DFT results

[PET-OMAD-S+D3(BJ) (machine-learned potential)] monoclinic ordered WSe₁.₅S₀.₅ in No. 8: volume = 18.3 Å^3/atom
[SCAN] (112̄0)-oriented trigonal ordered Ga₀.₅Al₀.₅P surface in No. 156, 9.6 Å thick film: ionization potential = 5.90 eV
[HSE06] orthorhombic ordered Mg₀.₅Cd₀.₅GaAlO₄ in No. 44: computed widest band gap in the vicinity of the Fermi level = 4.560 eV, computed highest occupied to lowest unoccupied eigenvalue gap = 4.560 eV
[revTPSS] rhombohedral PbSeSnTe in No. 160, neutral tellurium vacancy, supercell of 28 atoms: total spin moment per cell = 0.000 μ_B, highest spin moment of any atom = 0.000 μ_B
[PBEsol] monoclinic ordered Sn₀.₃Ge₀.₃Si₀.₄ in No. 8, neutral tin vacancy (next to 3 Ge and 1 Si), vs. pure elements, 30 atoms/cell (remark: doubtful): defect formation energy = 1.86 eV
[PET-MAD-S 1.6 (machine-learned potential)] trigonal Hg₃SeTe₅Zn₃ in No. 157: arithmetic mean of the Voigt and Reuss shear moduli = 16.11 GPa, VRH-averaged elastic modulus E = 43.00 GPa, highest phonon frequency at q = 0 for the cell used in the calculation = 176.5 cm-1, alloy formation enthalpy from the P3m1 parent compounds HgZnSe₂ and HgZnTe₂ = 9.831 meV per atom
[PBEsol] HfSnO4 in Cmmm, F substituting for O (next to 2 Hf and 1 Sn), under +3% of biaxial strain in the (001) plane ({001} on the underlying tetragonal axes), 12.5% F: a = 6.977 angstrom, unit cell dimension b = 7.029 angstrom, c-axis length = 3.245 angstrom, avg. dopant–NN distance (3 neighbors) = 2.232 angstrom, ΔV/V (per-atom volumes) = 3.071 %
[LDA] (100)-oriented orthorhombic ordered Sn₀.₅Ge₀.₅O₂ surface in No. 65, 9.8 Å thick film (remark: doubtful: it includes the strain energy of another functional's geometry): surface energy γ = 1.44 J/m2